Calculations on Li4NaF5 (space group I4/mmm) (+3.38% shear strain between [001] and [100]) with HSE06+D3(BJ) yield a computed Eg^dir of 10.21 eV.

With DFT-PBE, we obtain for ordered Ge1.5Si1.5N4 (space group #6) an electron effective mass m* of 0.37 mₑ.

Calculations on GaYBa2S5 (space group #36) (biaxial ε∥ = -0.5%, (010) plane) with DFT-HSE06 yield a computed Eg^dir of 2.750 eV.

Calculations on AlBNP (space group P3m1) (-2% biaxial strain in the (0001) plane) with DFT-PBEsol yield an a of 3.092 angstrom, a cell parameter along the c axis of 5.339 angstrom, a volumetric mass density of 3.110 g/cm^3, a mean nearest-neighbor separation of 1.751 angstrom, a minimum first-shell distance around B of 1.590 angstrom and a maximum distance from B to its first-shell neighbors of 1.590 angstrom.

Calculations on HgZn2S2Se (space group #156) with HSE03 yield a computed bandgap of 0.9 eV.

Calculations on ordered HgS0.5Se0.5 (space group #166) with DFT-PBE (remark: without LO-TO splitting) yield a highest phonon wavenumber at q = 0 (without LO–TO splitting) of 169 cm^-1.

Calculations on SnGe2O6 (space group #5) with DFT-PBEsol yield a formation enthalpy of -1.6 eV atom⁻¹.

With SevenNet-l3i5 (machine-learned potential), we obtain for RbTeSeO6 (space group #74) a G_Hill of 68.93 GPa and a VRH-averaged elastic modulus E of 168.9 GPa.

With DFT-r2SCAN, we obtain for HfZr2N3 (space group P-3m1) (-1.2% uniaxial strain along [11-20]) a volume of 12 Å³ per atom.

With SevenNet-0 (machine-learned potential), we obtain for NaRbH2O2 (space group #6) (biaxial ε∥ = +3%, (001) plane) (remark: without LO-TO splitting) a highest phonon wavenumber at q = 0 (without LO–TO splitting) of 3761 cm^-1.

With optB88-vdW, we obtain for ordered Ga0.5Al0.5P (space group #156) (uniaxial strain ε = -0.75% along [11-20]) a hole effective mass mh* harmonically averaged over directions of 0.306 mₑ.

With DFT-PBEsol, we obtain for TlAlF4 (space group I4/mcm) (-0.75% biaxial strain in the (110) plane) (remark: doubtful) a hole effective mass mh* harmonically averaged over directions of 1.268 mₑ.

Calculations on Sc2PbB2O7 (space group #155) (uniaxial strain ε = +1% along [0001]) with DFT-r2SCAN yield an average transverse strain of -0.353 %.

Calculations on NbSiP (space group #129) with PET-OMat-S (machine-learned potential) yield a c44 of 86.46 GPa, an isotropic Poisson ratio (VRH) of 0.240, a polycrystalline longitudinal sound velocity of 7.608 km/s, an isotropic aggregate VS of 4.449 km/s and a θD^el of 591.2 K.

Calculations on Ti12BCSi4 (space group P-62m) (+1.6% biaxial strain in the (0001) plane, other dimensions held) with SevenNet-l3i5 (machine-learned potential) yield an E_strained − E_unstrained of 8.021 meV atom⁻¹ and an average in-plane stress (tensile positive) of 5.298 GPa.

Calculations on c-BN ((001) in-plane biaxial strain of -2.4%, no out-of-plane cell relaxation) with GFN1-xTB (tight binding) yield an E_strained − E_unstrained of 21.41 meV atom⁻¹ and an average in-plane stress (tensile positive) of -25.53 GPa.